Simulation summary

Crystal; Case; Theory; Remark; Shift of the vacuum level from the unmodified surface, relative to the potential deep in the slab [eV]
H-passivated Si(111) slab, one H per top Si atom, with 1.7 HCl per square nanometre adsorbed on it; periodic surface cell, 1.15 nm² in area; r2SCAN+rVV10; "a rebuilt layer, which a real surface needn't reach; this method missed its lab check on level shifts"; 0.47
initially bare monoclinic ZrO2(-111), after replacing 5.3 O per nm² by 2 Br each; 1.33 nm² cell; rev-vdW-DF2//r2SCAN+rVV10; a rebuilt layer, which a real surface needn't reach; 1.71
AlN(10-10), with one OH on each top Al and one H on each top N, after adsorbing 1.1 HCl per nm²; periodic surface cell, 0.93 nm² in area; HSE06//r2SCAN+rVV10; the starting surface has a lower form; 0.37
a rearranged form of amorphous Al2O3 with F, after replacing 0.9 O per nm² by 2 F each; 1.11 nm² cell; HSE06//r2SCAN+rVV10; one patch of a glass that a learned potential made; -0.02
HBr/TiO2(110) (rutile, 1.7 molecules nm⁻² adsorbed on the clean surface); periodic surface cell, 1.15 nm² in area; r2SCAN+rVV10; sensitive to the slab's thickness; 0.28
(2×1)-reconstructed Si0.5Ge0.5(100) surface with every dimer atom capped by a single H, after adsorbing 6.5 × 10¹⁴ O atoms/cm²; periodic surface cell, 1.23 nm² in area; rev-vdW-DF2//r2SCAN+rVV10; "a rebuilt layer, which a real surface needn't reach; one random arrangement of the alloy; r2SCAN+rVV10 missed its lab check on level shifts"; 0.24
GaN(0001), with OH on three in four of the top Ga atoms and H2O on the rest, after adsorbing 5.7 HCl per nm²; 1.05 nm² cell; RPBE//r2SCAN+rVV10; "a rebuilt layer, which a real surface needn't reach; the polar slab has an unscreened field; the starting surface has a lower form"; 0.71
reconstructed, initially bare β-Ga2O3(010) surface with 5.1 HBr/nm² adsorbed; periodic surface cell, 1.37 nm² in area; RPBE//r2SCAN+rVV10; a rebuilt layer, which a real surface needn't reach; -0.41
a rearranged form of amorphous HfO2 with F, after replacing 5.0 O per nm² by 2 F each; 1.20 nm² cell; RPBE//r2SCAN+rVV10; "a rebuilt layer, which a real surface needn't reach; one patch of a glass that a learned potential made"; 0.71
initially bare Ge(100), with buckled dimers (p(2×2)), after adsorbing 15.6 F per nm²; 1.28 nm² cell; RPBE//r2SCAN+rVV10; "a rebuilt layer, which a real surface needn't reach; r2SCAN+rVV10 missed its lab check on level shifts"; 2.56
(10-10)-oriented wurtzite ZnO with H adsorbed on its bare surface to an areal density of 11.9 nm⁻²; periodic surface cell, 1.34 nm² in area; r2SCAN+rVV10; -; 0.71
restructured a-SiO2 with F after adsorption of 1.4 HF molecules per nm²; periodic surface cell, 1.45 nm² in area; HSE06//r2SCAN+rVV10; "a rebuilt layer, which a real surface needn't reach; one patch of a glass that a learned potential made"; -0.06
(111) surface of cubic bixbyite In2O3, initially clean, following adsorption of 6.8 HF nm⁻²; periodic surface cell, 1.78 nm² in area; rev-vdW-DF2//r2SCAN+rVV10; a rebuilt layer, which a real surface needn't reach; 0.01
F-exchanged β-Si3N4(0001) (initially 6.0 NH2 and 6.0 NH per nm², 0.7 NH2 per nm² replaced by F); periodic surface cell, 1.50 nm² in area; RPBE//r2SCAN+rVV10; -; 0.17
HBr-adsorbed a-InGaZnO4 (12.0 HBr/nm², initially bare surface); periodic surface cell, 1.16 nm² in area; HSE06//r2SCAN+rVV10; "a rebuilt layer, which a real surface needn't reach; one patch of a glass that a learned potential made"; 1.34
hydroxylated MgO(111) surface (13.1 bridging OH per nm²) after substitution of 1.1 OH per nm² with Cl; periodic surface cell, 0.92 nm² in area; RPBE//r2SCAN+rVV10; -; 0.90